optB88-vdW//rev-vdW-DF2 gives the SiHCl$_{2}$/Rh(100) adsorption system (remark: the same calculation in rev-vdW-DF2 missed its lab check) a formation energy (against HCl(g), SiH4(g) and H2(g)) of -3.53 eV. PBEsol on r2SCAN+rVV10 geometries gives an unsupported 6-cation-layer (100) slab cleaved from ferroelectric o-ZrO$_{2}$ (Pca21) (polar c axis, 1×2 lateral cell of 51 Å², no passivation, 1 substitutional Ce on Zr in the first cation layer) (remark: not checked against measurements) a solution energy (taking up fluorite CeO2 and giving off monoclinic ZrO2) of -0.280 eV per Ce and a change on doping in the vacuum-level step (face near the dopants minus far face) of -0.20 eV.